Calculations on NbNBr [No. 156] with PBE+D3(BJ) yield a volumetric mass density of 5.940 g/cc, an avg. NN distance r_NN of 2.275 Å, an a of 3.303 Å, a unit-cell parameter c of 5.527 Å and a ⟨d⟩ from the N site to its 3 NNs of 2.024 Å. Calculations on BaCdSb2 [No. 139] with DFT (PBE) yield a volumetric mass density of 6.208 g/cc, an avg. NN distance r_NN of 3.203 Å, an a of 4.610 Å, a unit-cell parameter c of 24.83 Å and a ⟨d⟩ from the Cd site to its 4 NNs of 2.971 Å. As measured, it has a density of 6.56 g/cm³ (SrZnBi2 type, single crystal, X-ray density, X-ray diffraction) and a = 4.558, c = 24.16 Å (SrZnBi2 type, single crystal, X-ray diffraction). Calculations on AlCrO3 [No. 161] with HSE06 hybrid DFT yield a net spin moment of 0.60 μB/atom. Calculations on Pt3NiSiGe3 [No. 6] with r2SCAN meta-GGA yield a heat of formation of -0.47 eV atom⁻¹.